Calculated properties

We ran r²SCAN+rVV10 on an unsupported 4-cation-layer slab model of the brookite TiO₂ (111) surface (Miller indices referred to a 9.2 × 5.4 × 5.1 Å cell, 4 HF adsorbed per 74 Å² surface cell on each side) (remark: not checked against measurements) and found that its d_1,2 (cation layers numbered from the surface, mean of both surfaces) is 3.459 angstrom and its d_2,3 (cation layers numbered from the surface, mean of both surfaces) is 3.459 angstrom.
We ran r²SCAN+rVV10 on an unsupported 8-cation-layer Hf₀.₅Zr₀.₅O₂ (011) slab cleaved from the centrosymmetric orthorhombic Pbcn phase (indices in the a, b, c = 4.9, 5.7, 5.2 Å setting, Hf/Zr alternating plane by plane, after adsorption of 3 H₂O per side per 38 Å² cell) (remark: not checked against measurements; sensitive to the arrangement of H) and found that its vertical distance from cation layer 1 to cation layer 2, counted from the face where the vacuum level is higher is 1.896 angstrom, its vertical distance from cation layer 2 to cation layer 3, counted from the face where the vacuum level is higher is 1.951 angstrom, its vertical distance from cation layer 3 to cation layer 4, counted from the face where the vacuum level is higher is 1.932 angstrom, its vertical distance from cation layer 4 to cation layer 5, counted from the face where the vacuum level is higher is 1.919 angstrom, its vertical distance from cation layer 5 to cation layer 6, counted from the face where the vacuum level is higher is 1.930 angstrom and its vertical distance from cation layer 6 to cation layer 7, counted from the face where the vacuum level is higher is 1.943 angstrom.